Relaxed structures from a DFT study of these cases:
- a Si vacancy with added H near the interface of HfO2 on Si(001)
- a Si vacancy near the interface of HfO2 on Si(001)

They can include metastable forms and reference structures, such as a clean host or a free molecule. Learned potentials proposed many of the starting structures, and made any amorphous part.

A periodic cell (H5Hf39O90Si103, charge +1), relaxed in r2SCAN:
237
Lattice="10.8885 0 0 0 10.8885 0 -0.3885 -0.5417 31.6355" pbc="T T T"
O 1.269 9.312 0.161
O 1.151 4.111 0.28
Si 7.609 8.359 0.421
Si 0.128 10.473 0.401
Si 5.318 10.676 0.429
Si 2.381 3.058 0.554
Si 5.786 4.957 0.746
Si 10.842 5.171 0.652
Si 2.338 8.194 0.702
Si 7.392 3.156 0.759
Si 1.196 1.301 1.687
Si 9.284 9.48 1.705
Si 6.472 1.315 1.854
Si 9.257 4.019 1.922
Si 6.642 6.781 1.921
Si 3.871 9.484 1.885
Si 3.924 4.101 1.952
Si 1.087 6.728 1.99
Si 7.953 -0.033 3.125
Si 10.672 2.591 3.147
Si 2.494 -0.002 3.188
Si 5.22 8.111 3.242
Si 10.569 8.139 3.215
Si 5.154 2.64 3.303
Si 2.528 5.429 3.297
Si 7.997 5.451 3.309
Si 9.289 1.302 4.549
Si 1.121 4.004 4.545
Si 1.092 9.512 4.536
Si 6.596 9.507 4.542
Si 3.8 1.3 4.648
Si 6.566 4.052 4.591
Si 3.846 6.8 4.644
Si 9.313 6.796 4.671
Si 5.215 -0.057 5.939
Si 10.624 -0.044 5.934
Si 7.937 2.679 5.927
Si 10.683 5.386 5.944
Si 2.447 8.159 5.941
Si 2.442 2.681 5.972
Si 5.199 5.407 5.971
Si 7.907 8.157 5.962
Si 1.066 1.329 7.316
Si 6.555 1.329 7.3
Si 3.821 4.043 7.322
Si 9.289 4.049 7.295
Si 1.124 6.764 7.319
Si 6.549 6.795 7.318
Si 3.83 9.489 7.303
Si 9.265 9.504 7.324
Si 2.466 -0.02 8.634
Si 7.926 5.425 8.638
Si 7.89 -0.029 8.685
Si 5.192 2.686 8.678
Si 10.609 2.693 8.695
Si 2.471 5.4 8.696
Si 5.161 8.121 8.69
Si 10.621 8.123 8.662
Si 3.796 1.327 10.027
Si 6.56 4.091 10.007
Si 9.263 6.764 10.035
Si 1.112 9.504 9.978
Si 6.502 9.51 10.048
Si 9.214 1.356 10.055
Si 1.1 4.038 10.063
Si 3.835 6.733 10.073
Si 10.636 -0.015 11.321
Si 2.446 8.134 11.344
Si 5.124 -0.012 11.425
Si 2.47 2.676 11.436
Si 7.854 2.756 11.422
Si 10.627 5.409 11.411
Si 7.843 8.098 11.37
Si 5.205 5.358 11.452
Si 9.248 9.502 12.594
Si 1.128 6.785 12.726
Si 1.07 1.31 12.758
Si 6.374 1.481 12.768
Si 9.261 4.081 12.806
Si 6.526 6.753 12.827
Si 3.767 9.454 12.753
Si 3.865 3.966 12.855
Si 7.907 0.108 13.798
Si 10.55 8.129 13.976
Si 2.338 -0.145 14.1
Si 10.678 2.73 14.144
Si 2.586 5.481 14.09
Si 7.901 5.405 14.215
Si 5.108 8.117 14.157
Si 5.044 2.64 14.525
H 3.155 0.685 15.032
Si 6.541 9.703 15.1
Si 9.162 1.367 15.31
Si 1.23 4.142 15.427
Si 0.988 9.379 15.423
Si 9.321 6.799 15.459
Si 6.543 4.102 15.649
Si 3.86 6.757 15.694
Si 10.256 -0.249 16.531
Si 5.427 0.319 16.537
Si 7.957 8.459 16.461
Si 0.272 5.888 16.737
Si 1.91 7.641 16.691
Si 7.665 2.411 16.807
Si 2.938 3.117 16.795
Si 5.149 5.271 17.176
O 9.069 9.562 17.183
O 6.504 1.291 17.293
O 6.762 7.85 17.337
O 4.349 10.549 17.513
O 4.006 4.073 17.629
O 2.35 2.144 17.933
O 10.583 0.424 17.991
H 8.375 2.861 18.027
H 2.058 8.076 18.099
O -0.003 5.392 18.24
O 5.777 5.759 18.609
Hf 6.081 7.928 19.221
Hf 9.321 10.185 19.309
Hf 1.071 1.412 19.365
O 7.92 8.805 19.442
O 1.7 10.316 19.444
O 3.986 7.942 19.539
Hf 3.727 10.081 19.482
O 10.629 2.822 19.727
O 8.16 0.832 19.875
O 8.62 6.095 19.864
O 4.365 1.122 19.978
O 6.093 3.009 20.039
Hf 10.169 4.822 19.998
O 5.681 9.831 20.062
Hf 4.074 3.203 20.285
O 10.257 8.711 20.303
O 2.604 4.602 20.482
Hf 6.944 4.917 20.534
O 10.589 0.369 20.74
Hf 6.301 0.878 20.725
O 8.597 3.728 20.728
O 6.632 7.091 20.915
O 2.165 2.052 20.964
O 4.927 5.06 21.13
Hf 3.403 6.637 21.137
Hf 8.529 7.843 21.238
Hf 9.293 1.946 21.394
Hf 0.976 9.576 21.411
O 0.443 5.269 21.538
O 3.034 10.082 21.473
O 1.617 7.63 21.584
O 7.639 9.801 21.905
O 7.384 1.857 22.203
O 4.184 2.829 22.275
Hf 1.742 3.804 22.27
O 4.472 7.761 22.294
O 9.23 6.29 22.435
O 5.32 0.299 22.546
O -0.129 2.807 22.53
O 7.005 4.853 22.571
Hf 3.286 0.783 22.688
O 10.242 8.708 22.83
O 3.131 5.454 22.938
Hf 5.803 9.049 22.922
Hf 0.253 6.746 23.012
O 1.206 -0.26 23.2
Hf 5.094 4.511 23.273
O 9.361 0.726 23.354
O 7.551 7.939 23.363
O 2.143 2.222 23.618
Hf 8.719 9.744 23.736
Hf 0.328 1.462 24.062
Hf 6.841 1.475 24.122
O 0.955 5.019 24.062
Hf 7.937 5.969 24.057
O 1.717 7.707 24.343
O 3.431 -0.347 24.432
O 6.049 3.226 24.489
O 5.817 5.982 24.529
O 6.749 10.353 24.48
O 5.091 8.532 24.803
O 10.027 6.629 24.852
Hf 2.7 5.983 24.973
O 3.737 4.226 25.09
O 8.646 4.383 25.232
Hf 1.747 9.547 25.267
O 0.36 2.837 25.526
O 5.162 1.295 25.584
O 8.082 1.497 25.739
O 8.933 9.571 25.711
O 0.824 0.376 25.762
Hf -0.271 4.773 25.781
O 7.752 6.961 25.915
Hf 4.856 10.24 25.934
Hf 5.786 7.192 26.169
Hf 4.477 2.983 26.403
O 3.749 6.822 26.505
O 1.503 5.647 26.568
Hf 9.514 7.733 26.594
O 0.436 8.697 26.721
O 3.119 9.484 26.784
Hf 7.886 3.259 26.858
O 6.024 4.176 26.927
O 6.299 9.142 27.082
Hf 8.094 -0.191 27.326
O 2.61 2.66 27.341
Hf 0.571 1.799 27.35
O 9.868 3.351 27.352
O 9.993 5.957 27.529
O 9.902 0.471 27.84
O 4.586 0.269 27.953
O 7.161 1.64 27.994
Hf 2.451 6.654 28.158
O 6.203 6.687 28.17
O 8.996 8.878 28.222
O 1.509 0.205 28.549
O 3.776 5.24 28.662
Hf 0.001 9.706 28.715
O 4.825 2.902 28.799
O 7.913 4.26 28.76
Hf 3.182 9.919 28.836
Hf 5.948 4.837 28.927
Hf 10.194 4.591 29.032
O 1.694 8.453 29.016
O 0.625 2.945 29.079
O 7.011 -0.496 29.217
Hf 2.6 3.586 29.162
O 1.307 5.338 29.204
O 4.377 8.349 29.203
Hf 6.37 8.443 29.224
Hf 5.728 1.122 29.292
O 7.489 7.33 30.535
O 10.227 10.267 30.511
O 4.422 -0.098 30.613
O 2.799 2.422 30.777
O 5.365 4.842 30.82
H 7.203 2.275 30.906
O 9.798 5.118 30.898
H 2.611 6.966 31.192
O 6.046 8.98 31.585

A periodic cell (H5Hf39O90Si103, net moment 1 μB), relaxed in r2SCAN:
237
Lattice="10.8885 0 0 0 10.8885 0 -0.3885 -0.5417 31.6355" pbc="T T T"
O 1.384 9.357 0.157
O 1.241 4.155 0.277
Si 7.678 8.382 0.378
Si 0.2 10.47 0.401
Si 5.412 10.721 0.441
Si 2.445 3.067 0.545
Si 7.497 3.173 0.734
Si 5.873 4.964 0.721
Si 0.018 5.184 0.652
Si 2.441 8.22 0.684
Si 1.275 1.307 1.68
Si 9.373 9.466 1.7
Si 6.595 1.334 1.854
Si 9.351 4.018 1.932
Si 4.026 4.093 1.934
Si 6.742 6.788 1.892
Si 3.978 9.498 1.88
Si 1.187 6.745 1.963
Si 8.069 -0.024 3.12
Si 2.6 0.01 3.178
Si 10.775 2.599 3.154
Si 5.331 8.12 3.229
Si 10.681 8.145 3.208
Si 5.278 2.65 3.295
Si 2.635 5.441 3.271
Si 8.1 5.468 3.296
Si 1.244 4.012 4.537
Si 1.212 9.516 4.529
Si 6.716 9.51 4.532
Si 3.928 1.307 4.632
Si 9.411 1.296 4.554
Si 6.693 4.054 4.586
Si 3.963 6.801 4.629
Si 9.436 6.793 4.66
Si 5.344 -0.049 5.93
Si 10.758 -0.041 5.934
Si 8.08 2.688 5.933
Si 10.814 5.393 5.943
Si 2.575 8.167 5.939
Si 8.037 8.159 5.945
Si 2.582 2.69 5.956
Si 5.319 5.399 5.95
Si 1.228 1.326 7.299
Si 6.691 1.335 7.293
Si 3.952 4.048 7.324
Si 9.461 4.039 7.315
Si 1.259 6.766 7.324
Si 6.689 6.769 7.279
Si 3.967 9.499 7.301
Si 9.403 9.497 7.311
Si 8.068 5.419 8.621
Si 5.306 8.088 8.637
Si 2.608 -0.007 8.65
Si 8.045 -0.024 8.661
Si -0.048 2.699 8.709
Si 5.324 2.687 8.674
Si 2.612 5.406 8.713
Si 10.761 8.129 8.665
Si 9.43 1.346 10
Si 6.698 4.092 9.989
Si 9.415 6.743 10.021
Si 1.257 9.507 9.993
Si 6.657 9.455 9.964
Si 3.941 1.345 10.058
Si 3.977 6.756 10.07
Si 1.336 4.028 10.155
Si 5.258 -0.122 11.312
Si -0.068 0.013 11.347
Si 8.075 2.744 11.31
Si 8.012 8.113 11.33
Si -0.122 5.391 11.417
Si 5.375 5.407 11.434
Si 2.584 8.139 11.372
Si 2.786 2.724 11.623
Si 6.684 1.287 12.47
Si 9.429 9.476 12.575
Si 1.276 6.748 12.735
Si 1.233 1.371 12.811
Si 9.36 4.074 12.789
Si 6.669 6.807 12.779
Si 3.89 9.485 12.784
Si 4.279 4.126 13.103
H 5.824 1.999 13.453
Si 8.042 0.001 13.787
Si 10.676 8.084 13.962
Si 5.207 8.096 14.145
Si 2.496 -0.055 14.177
Si -0.137 2.755 14.172
Si 7.913 5.356 14.164
Si 2.683 5.463 14.164
Si 6.649 9.631 15.125
Si 6.111 4.078 15.162
Si 9.139 1.415 15.277
Si 9.391 6.742 15.411
Si 1.009 9.463 15.407
Si 1.285 4.138 15.523
Si 3.743 1.168 15.722
Si 3.837 6.851 15.708
Si 7.314 2.406 16.442
Si 8.067 8.371 16.408
Si 10.222 -0.204 16.542
Si 5.474 -0.035 16.739
Si 0.285 5.902 16.729
Si 1.873 7.718 16.701
Si 2.848 3 16.911
Si 5.06 5.25 17.039
O 6.497 1.185 17.226
O 9.119 9.524 17.179
O 6.946 7.66 17.301
H 7.83 3.302 17.523
O 3.987 4.046 17.554
O 10.543 0.449 18.017
O 5.024 9.862 17.982
H 2.032 8.144 18.11
O -0.038 5.423 18.237
O 2.323 2.395 18.343
O 5.739 5.728 18.459
Hf 5.942 7.995 19.001
Hf 9.184 10.234 19.302
O 7.68 8.977 19.391
Hf 0.957 1.401 19.462
O 1.636 10.304 19.54
O 3.876 7.878 19.557
Hf 3.643 9.99 19.706
O 10.532 2.84 19.777
O 8.546 6.15 19.833
O 8.034 0.903 19.853
O 4.28 1.056 19.91
O 5.921 3.002 20.027
Hf 10.079 4.861 19.971
Hf 3.883 3.169 20.179
O 10.073 8.747 20.301
Hf 6.787 4.952 20.404
O 2.433 4.564 20.484
O 8.459 3.774 20.63
O 5.451 9.731 20.625
O 6.477 7.117 20.713
O 10.442 0.38 20.776
Hf 6.201 0.913 20.756
O 4.774 5.062 21.013
O 2.04 1.965 21.072
Hf 3.305 6.618 21.124
Hf 8.337 7.844 21.155
Hf 9.172 2.014 21.366
O 0.31 5.279 21.548
Hf 0.82 9.582 21.472
O 1.487 7.65 21.568
O 2.918 10.068 21.631
O 7.601 9.895 21.872
O 7.278 1.945 22.167
O 3.998 2.891 22.223
Hf 1.631 3.814 22.286
O 4.392 7.671 22.314
O 9.109 6.359 22.408
O 6.865 4.958 22.463
O 5.211 0.485 22.635
O -0.264 2.826 22.553
Hf 3.164 0.875 22.738
Hf 5.665 9.122 22.739
O 3.012 5.441 22.924
O 10.165 8.745 22.856
Hf 0.133 6.772 22.995
Hf 4.992 4.531 23.199
O 7.378 7.964 23.229
O 1.047 -0.238 23.256
O 9.182 0.773 23.396
O 2.005 2.262 23.682
Hf 8.592 9.755 23.705
Hf 7.804 6.009 24.002
Hf 0.173 1.483 24.085
Hf 6.768 1.494 24.082
O 0.843 5.045 24.055
O 1.619 7.735 24.34
O 5.967 3.253 24.372
O 6.642 10.36 24.42
O 3.281 -0.242 24.489
O 5.699 5.994 24.503
O 4.94 8.592 24.748
O 9.913 6.66 24.833
Hf 2.601 5.995 24.941
O 3.643 4.239 25.084
O 8.524 4.423 25.202
Hf 1.64 9.583 25.257
O 0.225 2.863 25.538
O 5.117 1.348 25.59
O 8.841 9.62 25.697
O 0.705 0.404 25.791
O 7.976 1.521 25.759
Hf 10.493 4.808 25.762
O 7.629 7.046 25.829
Hf 4.776 10.282 25.883
Hf 5.654 7.26 26.09
Hf 4.362 3 26.406
O 1.391 5.657 26.537
O 3.643 6.826 26.489
Hf 9.388 7.776 26.562
O 0.331 8.712 26.725
Hf 7.782 3.295 26.844
O 3.045 9.485 26.777
O 5.923 4.194 26.885
O 6.217 9.206 27.04
Hf 7.997 -0.123 27.303
O 2.489 2.699 27.344
Hf 0.466 1.83 27.358
O 9.759 3.386 27.356
O 9.875 5.997 27.506
O 4.481 0.331 27.936
O 9.809 0.496 27.866
O 7.091 1.712 28.017
Hf 2.305 6.657 28.109
O 6.1 6.742 28.111
O 8.879 8.899 28.212
O 1.425 0.218 28.545
O 7.812 4.336 28.738
O 3.656 5.293 28.692
Hf -0.08 9.721 28.682
O 4.72 2.959 28.755
Hf 3.116 9.923 28.786
Hf 5.839 4.895 28.874
Hf 10.068 4.627 29.02
O 1.638 8.455 28.986
O 0.513 2.972 29.097
O 6.934 -0.432 29.177
Hf 2.488 3.618 29.162
O 1.179 5.364 29.177
Hf 6.384 8.487 29.176
Hf 5.622 1.172 29.274
O 4.404 8.486 29.274
O 7.516 7.361 30.484
O 10.228 10.22 30.523
O 4.478 0.005 30.682
O 2.796 2.421 30.736
O 5.383 4.855 30.8
H 7.319 2.289 30.893
O 9.787 5.103 30.926
H 2.7 6.999 31.162
O 6.136 9.028 31.588

A periodic cell (H5Hf39O90Si103, net moment 1 μB), relaxed in r2SCAN:
237
Lattice="10.8885 0 0 0 10.8885 0 -0.3885 -0.5417 31.6355" pbc="T T T"
O 1.325 9.341 0.155
O 1.187 4.139 0.27
Si 7.636 8.375 0.378
Si 0.158 10.474 0.395
Si 5.358 10.705 0.422
Si 2.404 3.067 0.533
Si 10.866 5.182 0.646
Si 7.442 3.172 0.728
Si 5.826 4.968 0.716
Si 2.389 8.212 0.679
Si 1.233 1.307 1.67
Si 9.323 9.471 1.686
Si 6.532 1.33 1.835
Si 9.3 4.019 1.918
Si 3.971 4.101 1.918
Si 6.692 6.788 1.889
Si 3.925 9.495 1.87
Si 1.137 6.74 1.961
Si 8.009 -0.027 3.102
Si 10.722 2.595 3.137
Si 2.546 0.009 3.167
Si 5.277 8.117 3.22
Si 10.623 8.145 3.191
Si 5.212 2.652 3.271
Si 2.583 5.435 3.264
Si 8.046 5.463 3.288
Si 9.35 1.295 4.532
Si 1.186 4.009 4.522
Si 1.151 9.516 4.511
Si 6.661 9.509 4.519
Si 3.868 1.313 4.617
Si 6.622 4.053 4.563
Si 3.907 6.798 4.614
Si 9.378 6.798 4.645
Si 5.287 -0.042 5.904
Si 10.691 -0.046 5.917
Si 2.515 2.687 5.947
Si 7.999 2.68 5.896
Si 5.261 5.404 5.941
Si 10.753 5.393 5.918
Si 2.512 8.162 5.909
Si 7.982 8.161 5.937
Si 1.15 1.323 7.284
Si 6.636 1.323 7.281
Si 3.892 4.047 7.306
Si 9.363 4.043 7.255
Si 1.194 6.769 7.298
Si 6.629 6.78 7.275
Si 3.903 9.503 7.252
Si 9.344 9.496 7.311
Si 2.54 -0.033 8.608
Si 5.268 2.679 8.649
Si 10.694 2.693 8.643
Si 8.011 5.417 8.604
Si 5.249 8.135 8.609
Si 7.983 -0.032 8.675
Si 2.545 5.415 8.678
Si 10.703 8.122 8.66
Si 3.875 1.312 9.992
Si 9.343 1.348 10.025
Si 1.161 4.038 10.024
Si 6.65 4.077 9.964
Si 9.346 6.745 10.02
Si 3.921 6.8 10.002
Si 1.2 9.5 9.986
Si 6.595 9.47 10.003
Si -0.134 -0.005 11.346
Si 5.306 5.44 11.321
Si 5.2 -0.069 11.357
Si 2.532 2.671 11.372
Si 7.973 2.74 11.37
Si 10.702 5.392 11.409
Si 2.548 8.143 11.361
Si 7.942 8.083 11.362
Si 6.574 1.331 12.596
Si 3.926 4.087 12.627
Si 9.367 9.474 12.587
Si 1.242 6.745 12.72
Si 1.204 1.324 12.798
Si 9.345 4.039 12.806
Si 6.616 6.72 12.802
Si 3.874 9.467 12.786
H 4.848 3.248 13.449
Si 7.981 0.016 13.82
Si 10.704 8.132 13.961
Si 2.663 5.397 14.099
Si 5.217 8.073 14.14
Si 2.575 -0.017 14.196
Si -0.127 2.715 14.174
Si 7.97 5.347 14.214
Si 6.69 9.562 15.163
Si 9.232 1.305 15.297
Si 9.472 6.745 15.401
Si 1.136 9.421 15.421
Si 1.33 4.074 15.513
Si 3.983 1.241 15.63
Si 3.928 6.715 15.643
Si 6.657 4.088 15.751
Si 8.126 8.316 16.445
Si 10.333 10.593 16.552
Si 0.345 5.852 16.708
Si 1.985 7.616 16.653
Si 5.568 -0.061 16.773
Si 7.674 2.25 16.797
Si 2.955 2.973 16.887
Si 5.148 5.234 17.153
O 9.196 9.469 17.196
O 6.652 1.058 17.357
O 7.003 7.625 17.354
O 4.037 4.039 17.608
O 10.596 0.426 18.011
H 8.396 2.769 17.986
O 5.039 9.839 17.991
H 2.173 8.035 18.061
O -0.013 5.412 18.221
O 2.374 2.315 18.271
O 5.701 5.797 18.59
Hf 5.983 8.001 19.052
Hf 9.238 10.233 19.304
O 7.727 8.987 19.413
Hf 1.007 1.403 19.451
O 1.681 10.299 19.537
O 3.907 7.895 19.594
Hf 3.682 10 19.711
O 10.584 2.844 19.779
O 8.094 0.898 19.889
O 4.346 1.063 19.925
O 8.579 6.157 19.851
O 5.984 3.027 20.03
Hf 10.116 4.864 19.968
Hf 3.953 3.173 20.205
O 10.127 8.749 20.298
O 2.491 4.562 20.483
Hf 6.837 4.967 20.465
O 5.493 9.729 20.637
O 8.512 3.78 20.658
O 10.497 0.384 20.777
Hf 6.255 0.893 20.777
O 6.528 7.146 20.78
O 2.096 1.973 21.062
O 4.822 5.065 21.074
Hf 3.341 6.62 21.143
Hf 8.398 7.863 21.182
Hf 9.217 2.013 21.381
O 0.353 5.284 21.54
Hf 0.863 9.586 21.476
O 1.525 7.652 21.582
O 2.953 10.077 21.636
O 7.633 9.904 21.891
O 7.315 1.947 22.184
O 4.058 2.88 22.241
Hf 1.668 3.814 22.28
O 4.417 7.673 22.342
O 9.145 6.352 22.419
O 6.911 4.94 22.508
O 5.252 0.474 22.65
O -0.215 2.83 22.557
Hf 3.208 0.873 22.747
O 10.184 8.741 22.843
Hf 5.71 9.109 22.755
O 3.036 5.436 22.938
Hf 0.167 6.771 23.001
Hf 5.021 4.532 23.23
O 1.075 -0.243 23.266
O 7.431 7.974 23.261
O 9.23 0.78 23.399
O 2.047 2.265 23.68
Hf 8.629 9.767 23.723
Hf 7.845 6.018 24.023
Hf 0.217 1.487 24.09
Hf 6.792 1.495 24.095
O 0.866 5.048 24.061
O 1.642 7.737 24.348
O 5.996 3.254 24.413
O 6.684 10.363 24.437
O 3.309 -0.245 24.495
O 5.735 6.002 24.516
O 9.941 6.666 24.842
O 4.977 8.598 24.757
Hf 2.623 6 24.952
O 3.673 4.247 25.094
O 8.555 4.426 25.216
Hf 1.666 9.585 25.268
O 0.26 2.868 25.543
O 5.135 1.342 25.594
O 8.874 9.623 25.711
O 0.734 0.408 25.798
O 8.004 1.519 25.767
Hf 10.525 4.811 25.77
O 7.66 7.047 25.852
Hf 4.793 10.281 25.896
Hf 5.682 7.262 26.1
Hf 4.392 3 26.41
O 3.668 6.84 26.491
O 1.419 5.666 26.551
Hf 9.418 7.778 26.576
O 0.359 8.715 26.736
Hf 7.807 3.294 26.848
O 3.063 9.495 26.788
O 5.948 4.194 26.899
O 6.239 9.205 27.054
Hf 8.019 -0.129 27.314
O 2.518 2.7 27.345
Hf 0.489 1.833 27.363
O 9.783 3.387 27.36
O 9.903 5.998 27.514
O 4.505 0.33 27.942
O 9.829 0.503 27.868
O 7.104 1.706 28.02
Hf 2.345 6.677 28.123
O 6.126 6.738 28.114
O 8.906 8.904 28.22
O 1.443 0.228 28.554
O 7.836 4.329 28.745
O 3.685 5.295 28.679
Hf -0.06 9.727 28.691
O 4.742 2.957 28.77
Hf 3.132 9.938 28.809
Hf 5.868 4.895 28.882
Hf 10.1 4.631 29.022
O 1.65 8.47 29.005
O 0.541 2.983 29.094
O 6.945 -0.438 29.196
Hf 2.517 3.627 29.156
O 1.211 5.375 29.187
O 4.386 8.445 29.242
Hf 6.369 8.484 29.178
Hf 5.645 1.171 29.28
O 7.49 7.353 30.488
O 10.211 10.246 30.516
O 4.428 -0.033 30.645
O 2.782 2.428 30.739
O 5.362 4.866 30.798
H 7.266 2.292 30.884
O 9.771 5.121 30.915
H 2.655 6.991 31.161
O 6.087 9.014 31.577

A periodic cell (H5Hf39O90Si103, charge -1), relaxed in r2SCAN:
237
Lattice="10.8885 0 0 0 10.8885 0 -0.3885 -0.5417 31.6355" pbc="T T T"
O 1.334 9.336 0.152
O 1.196 4.136 0.269
Si 7.642 8.376 0.376
Si 0.165 10.467 0.391
Si 5.367 10.709 0.425
Si 2.41 3.06 0.532
Si 10.872 5.177 0.645
Si 7.452 3.17 0.728
Si 5.835 4.964 0.713
Si 2.399 8.209 0.68
Si 1.239 1.301 1.67
Si 9.331 9.467 1.687
Si 6.541 1.331 1.841
Si 9.309 4.015 1.922
Si 3.983 4.091 1.916
Si 6.701 6.784 1.888
Si 3.934 9.492 1.872
Si 1.147 6.735 1.961
Si 8.017 -0.029 3.104
Si 10.731 2.59 3.14
Si 2.554 0.004 3.172
Si 5.286 8.113 3.222
Si 10.633 8.139 3.195
Si 5.223 2.65 3.283
Si 2.594 5.426 3.261
Si 8.055 5.461 3.293
Si 9.356 1.292 4.536
Si 1.2 4.001 4.524
Si 1.159 9.51 4.518
Si 6.669 9.507 4.521
Si 3.876 1.305 4.626
Si 6.633 4.054 4.577
Si 3.917 6.787 4.615
Si 9.388 6.794 4.652
Si 5.292 -0.055 5.918
Si 10.694 -0.051 5.92
Si 8.012 2.678 5.909
Si 10.77 5.386 5.921
Si 2.522 8.147 5.912
Si 7.991 8.163 5.941
Si 2.523 2.68 5.957
Si 5.274 5.408 5.957
Si 1.147 1.314 7.289
Si 6.645 1.316 7.289
Si 3.904 4.041 7.314
Si 9.388 4.042 7.266
Si 1.208 6.758 7.31
Si 6.639 6.798 7.29
Si 3.907 9.478 7.265
Si 9.352 9.492 7.324
Si 2.523 -0.065 8.599
Si 8.04 5.436 8.595
Si 7.991 -0.035 8.689
Si 5.278 2.671 8.658
Si 10.71 2.687 8.67
Si 2.562 5.405 8.696
Si 5.257 8.134 8.655
Si 10.714 8.113 8.669
Si 6.692 4.089 9.934
Si 3.86 1.272 9.961
Si 9.346 1.345 10.046
Si 9.366 6.749 10.043
Si 3.94 6.766 10.046
Si 1.199 9.478 10.014
Si 6.596 9.497 10.044
Si 1.198 4.023 10.055
Si 5.198 -0.016 11.391
Si 10.746 -0.013 11.37
Si 2.581 2.627 11.393
Si 7.952 2.731 11.37
Si 5.327 5.36 11.353
Si 10.728 5.378 11.424
Si 2.571 8.128 11.39
Si 7.943 8.09 11.379
Si 6.242 1.696 12.638
Si 9.275 9.558 12.622
Si 4.245 3.727 12.656
Si 1.312 6.676 12.739
Si 1.221 1.293 12.821
Si 9.351 4.029 12.804
Si 6.623 6.705 12.804
Si 3.866 9.491 12.814
Si 7.766 0.209 13.8
Si 10.697 8.136 13.947
Si 2.84 5.178 14.083
Si 5.222 8.067 14.134
Si -0.121 2.7 14.176
Si 8.014 5.374 14.22
Si 2.579 -0.016 14.27
H 5.646 3.488 14.859
Si 6.651 9.607 15.159
Si 9.195 1.31 15.285
Si 9.492 6.763 15.395
Si 1.125 9.4 15.409
Si 4.051 1.317 15.527
Si 1.38 4.016 15.524
Si 3.951 6.659 15.612
Si 6.683 4.108 15.738
Si 8.122 8.347 16.408
Si 10.325 10.589 16.525
Si 2.003 7.58 16.601
Si 0.37 5.826 16.671
Si 5.506 -0.016 16.766
Si 7.677 2.257 16.827
Si 3.005 2.887 16.906
Si 5.179 5.225 17.164
O 9.179 9.485 17.195
O 6.997 7.663 17.326
O 6.636 1.073 17.374
O 4.095 4.001 17.62
O 10.597 0.439 17.985
H 8.402 2.781 18.012
H 2.233 7.972 18.012
O 5.047 9.855 18.017
O -0.009 5.393 18.189
O 2.433 2.375 18.38
O 5.73 5.812 18.597
Hf 5.985 8.021 19.028
Hf 9.234 10.243 19.282
Hf 1.002 1.404 19.432
O 7.726 8.996 19.415
O 1.677 10.304 19.527
O 3.907 7.903 19.594
Hf 3.68 10.005 19.693
O 10.576 2.843 19.773
O 8.585 6.17 19.842
O 8.089 0.902 19.885
Hf 10.117 4.868 19.936
O 4.324 1.069 19.959
O 5.965 3.033 20.027
Hf 3.922 3.18 20.132
O 10.126 8.759 20.279
Hf 6.827 4.983 20.446
O 2.477 4.574 20.477
O 8.503 3.79 20.632
O 5.484 9.745 20.646
O 10.491 0.388 20.768
Hf 6.245 0.919 20.765
O 6.528 7.165 20.775
O 2.063 1.968 21.068
O 4.812 5.082 21.053
Hf 3.337 6.626 21.129
Hf 8.399 7.869 21.169
Hf 9.214 2.026 21.359
O 0.338 5.278 21.527
Hf 0.856 9.59 21.462
O 1.511 7.652 21.573
O 2.939 10.084 21.632
O 7.628 9.904 21.893
O 7.317 1.962 22.172
O 4.022 2.903 22.21
Hf 1.668 3.809 22.265
O 4.409 7.676 22.338
O 9.132 6.35 22.416
O 6.897 4.946 22.494
O 5.255 0.502 22.648
O -0.223 2.83 22.554
Hf 3.212 0.894 22.712
Hf 5.706 9.111 22.735
O 10.164 8.732 22.824
O 3.027 5.443 22.929
Hf 0.156 6.766 22.984
Hf 5.005 4.53 23.201
O 1.048 -0.262 23.273
O 7.419 7.973 23.263
O 9.214 0.783 23.403
O 2.042 2.257 23.677
Hf 8.622 9.765 23.713
Hf 7.829 6.018 24.011
Hf 0.21 1.484 24.078
Hf 6.791 1.497 24.077
O 0.858 5.047 24.053
O 1.631 7.736 24.34
O 5.976 3.248 24.386
O 6.671 10.366 24.433
O 3.305 -0.239 24.477
O 5.719 5.996 24.509
O 9.933 6.664 24.835
O 4.968 8.595 24.75
Hf 2.614 5.999 24.937
O 3.658 4.245 25.084
O 8.543 4.423 25.209
Hf 1.663 9.592 25.243
O 0.248 2.866 25.535
O 5.135 1.346 25.595
O 8.861 9.621 25.706
O 0.732 0.41 25.796
O 7.992 1.519 25.767
Hf 10.514 4.81 25.758
O 7.649 7.04 25.849
Hf 4.791 10.283 25.876
Hf 5.671 7.26 26.088
Hf 4.381 3.001 26.396
O 1.409 5.66 26.541
O 3.657 6.835 26.485
Hf 9.41 7.776 26.564
O 0.35 8.717 26.724
Hf 7.799 3.291 26.842
O 3.06 9.495 26.774
O 5.939 4.189 26.89
O 6.233 9.206 27.048
Hf 8.009 -0.129 27.306
O 2.509 2.698 27.339
Hf 0.48 1.831 27.353
O 9.775 3.385 27.355
O 9.897 5.997 27.508
O 4.5 0.33 27.936
O 9.822 0.499 27.861
O 7.103 1.708 28.024
Hf 2.329 6.667 28.108
O 6.111 6.736 28.11
O 8.898 8.9 28.214
O 1.438 0.224 28.548
O 7.827 4.333 28.738
O 3.674 5.292 28.677
Hf -0.066 9.723 28.677
O 4.734 2.956 28.765
Hf 3.128 9.933 28.787
Hf 5.857 4.892 28.874
Hf 10.09 4.628 29.015
O 1.647 8.462 28.989
O 0.532 2.977 29.09
O 6.941 -0.439 29.19
Hf 2.507 3.621 29.152
O 1.2 5.369 29.18
O 4.392 8.459 29.25
Hf 6.372 8.484 29.171
Hf 5.637 1.17 29.276
O 7.493 7.355 30.484
O 10.217 10.232 30.511
O 4.44 -0.021 30.653
O 2.779 2.422 30.732
O 5.367 4.863 30.794
H 7.278 2.288 30.885
O 9.774 5.11 30.913
H 2.663 6.99 31.159
O 6.096 9.017 31.579
